Within r²SCAN ΔSCF on HSE06+D3(BJ) geometries, an O atom (bonded to 4 Hf at 2.06 to 2.44 Å; 4.2 Å from the defect's centre; 4.1 Å into the amorphous HfO2 from the other interface) at an O vacancy (charge +2; 6.2 Å into the amorphous HfO2 from the interface) in a stack of amorphous HfO2/monolayer WS2 stack (remark: atoms' shifts narrowly missed their lab check; one small model of the interface; includes a wider rearrangement of the stack) is found to have an O 1s BE shift vs. the same atom without the defect of 0.86 eV.
S on a lattice site next to H at an interstitial site in c-Si (charge 0, spin 1/2, about C3v symmetry) was studied in r²SCAN on HSE06 geometries (remark: the cell is far too small for this state), where its net unpaired spin on all hydrogen atoms combined equals 0.00 electrons, its net unpaired spin on all sulfur atoms combined equals 0.04 electrons and its net unpaired spin on all silicon atoms combined equals 0.96 electrons.
thermal ALD of Ni on Ni(111) from Ni(Me-amd)2, then O3 (doses: 10 Pa for 2 s then 100 Pa for 10 s, with 5 s purges, Me-amd: N,N'-dimethylacetamidinate) was studied in a mean-field microkinetic model on optB88-vdW//rev-vdW-DF2 (worse than guessing on published processes) (remark: this model missed its lab check; the growth of metal is probably false, as such processes give oxides; the model has no sink for the precursor's carbon, so any that stays limits growth; no sign that the precursor is stable; saturation is unsure, as dense layers rebuild the surface), where its upper temperature limit of the ALD window (scanned from 50 to 400 °C) equals 400 °C.
Within r²SCAN, Pd segregant at the N-terminated Ru(0001)/TiN(111) coincidence interface (one solute atom per 1.01 nm², matched at 16:13 surface cells, rotated by 13.9°, TiN strained by 0.3% and 0.3%) (remark: not checked against measurements; an idealized interface, with no sites tried inside the TiN) is found to have a segregation energy at the most stable site, relative to a substitutional site in bulk Ru (negative = favorable segregation) of -0.36 eV.
Within harmonic transition-state theory on RPBE//rev-vdW-DF2, Al(N(CH3)2)2(Me-amd)* → Al(N(CH3)2)2* + Me-amd* on the Al/Ru-terminated RuAl(110) surface (Me-amd: N,N'-dimethylacetamidinate) is found to have a log10 of the reverse rate constant in s⁻¹ at 300 °C, per site at unit coverages of 7.6 and a log10 γ at 300 °C, γ = reaction probability per gas-surface collision of -11.2.
Within HSE, Ta at an interstitial site in α-Al2O3 (net spin 2 μB at charge -1 and 1 μB at charge -2, in a metastable form at charge -2) (remark: one charge is never the lowest (negative U); the spin is unsure; such barriers missed their lab check, and real ones can be far lower) is found to have an electron capture barrier E_b (classical, CCD, initial charge state q = -1) of 0.00 eV and a non-radiative electron-capture barrier by Marcus theory, starting from charge state -1 of 0.00 eV.
Within DD-PBE0 on r²SCAN geometries, an extra Mg atom in amorphous SiOCN with 11% H (Fermi level at mid-gap) (remark: not checked against measurements; the glass is a bond-switching model; no lower charge was tried) is found to have a thermodynamically stable charge state of 0.00 e.
the metathesis reaction SiH2ClCH2CH3 + Zn(C2H5)2 → SiH2(CH2CH3)2 + Zn(C2H5)Cl in the gas phase was studied in CCSD(T)//ωB97X-D3(BJ) (remark: not checked against measurements), where its enthalpy of reaction at 298 K equals -64.8 kJ/mol.
C2H4 on hydroxylated monoclinic HfO2(001) with 7.6 bridging OH per nm² (coverage 0.95 per nm², intact) was studied in RPBE-D3//r²SCAN+rVV10 (remark: not checked against measurements), where its energy of adsorption, negative when adsorption is favorable equals -0.39 eV.
A Zn atom (bonded to 4 O; 3.74 Å from the defect) at an O vacancy holding one H (charge +1; as H on metal; the missing O was bonded to 2 Ga and 1 Zn; nearest metals Zn at 1.9 Å, Ga at 2.0 Å, Ga at 2.4 Å, Zn at 3.2 Å and Ga at 3.3 Å) in amorphous GaZnO_x (Ga/Zn = 1/2) was studied in HSE06 on r²SCAN geometries (remark: such values missed their lab check; a learned potential made the glass), where its zinc-67 quadrupolar coupling C_Q equals 31.8 MHz.
Within r²SCAN ΔSCF, an O atom (of a hydroxyl; neighbours Zn at 1.96 Å (which has 4 O), Zn at 1.99 Å (4 O), In at 2.18 Å (4 O); H at 1.008 Å; 1.01 Å from the defect) at interstitial H (charge +1; as a hydroxyl; nearest metals Zn at 2.4 Å, Zn at 2.4 Å, In at 2.6 Å, Ga at 2.7 Å and In at 2.9 Å) in amorphous In-Ga-Zn oxide (In:Ga:Zn = 5:1:6) (remark: a learned potential made the glass; without the cell's charged background, about 0.2 eV higher per unit of positive charge) is found to have a core-electron binding energy shift ΔCEBE of O 1s from the O mean in the defect-free film of 1.95 eV.
Cu on Ga's site in GaAl3P4 [P-43m] (an ordered alloy) was studied in DD-RSH-CAM (remark: this method missed its lab check on levels), where its zero-phonon line for hole capture in charge state -2 equals 1.84 eV, its Franck-Condon shift d_FC for capture of a hole by a center of charge -2 equals 0.19 eV, its avg. phonon energy (h⁺ capture at q = -2) equals 38 meV, its Huang–Rhys factor (lower bound) for hole capture in the -2 charge state equals 5.0, its classical hole capture barrier from the configuration coordinate diagram (initial charge -2) equals 3.59 eV and its emission peak energy for radiative hole capture in charge state -2 equals 1.65 eV.
Within PBEsol ΔSCF on r²SCAN+rVV10 geometries, a Cl atom (bonded to 3 Ta of the surface) of the adsorbed product of the step WCl5 → WCl4* + Cl* on bare (110)-oriented tantalum surface (coverage 0.81 per nm²) (remark: not checked against measurements; the product may have lower forms) is found to have a ΔBE(Cl 2p3/2) vs. Cl bonded to H in HCl(g) (adsorbate-free surface work function Φ added) of -2.66 eV.
Within HSE, polar orthorhombic (space group No. 29) HfO2 with Mg on 3.12% of cation sites, compensating V_O on 1.56% and uncompensated V_O on 1.56% of O sites (stress-free, one quasi-random Hf31MgO62 cell, single domain, axis 1 the long one and 3 along the polarization as counted from fluorite) (remark: not checked against measurements) is found to have an elastic constant C44 of 91 GPa, an elastic constant C55 of 81 GPa and an elastic constant C66 of 122 GPa.
Within HSE, a N substitutional on P next to a S substitutional on P in zinc-blende GaP [F-43m] (charge 0, spin 1/2, about Cs symmetry, nucleus: N with 4 Ga at 2.03 to 2.05 Å, part of the defect, 2.05 Å from the atom with the most spin) (remark: this charge is never the stable one) is found to have a ¹⁴N Fermi contact hyperfine constant of 155 MHz, a dipolar hyperfine coupling T of ¹⁴N (A∥ = A_iso + 2T) of 1.47 MHz, a ¹⁴N nuclear quadrupole coupling constant of -0.22 MHz, an EFG asymmetry parameter η of 0.03, a site spin magnetisation (Voronoi-cell integration) of 0.095 electrons and a s-projected spin magnetization within the atom's PAW sphere of 0.047 electrons.
A Ca substitutional on Y next to a N substitutional on O in cubic Y2O3 [Ia-3] (charge +2, spin 1, on the Y site with 6 O at a mean 2.28 Å, about C1 symmetry, nucleus: O with 1 N at 1.26 Å, 1 Ca at 2.39 Å and 2 Y at 2.62 to 2.63 Å, 1.26 Å from the atom with the most spin) was studied in r²SCAN on HSE06 geometries (remark: in a test radical the isotropic part was over 25% off the all-electron value), where its isotropic part of the ¹⁷O hyperfine tensor equals -36.8 MHz and its ¹⁷O anisotropic HFCC A_aniso (A∥ = A_iso + 2A_aniso) equals 24.3 MHz.